r²SCAN run on Ba2IrO4 (I4/mmm, No. 139) finished: elastic stiffness coefficient c13 = 63.55 GPa, elastic stiffness coefficient c33 = 204.9 GPa, elastic stiffness coefficient c44 = 43.57 GPa, VRH Poisson's ratio = 0.310, longitudinal wave velocity of the polycrystalline aggregate = 4.946 km/s, shear sound speed (polycrystalline) = 2.593 km/s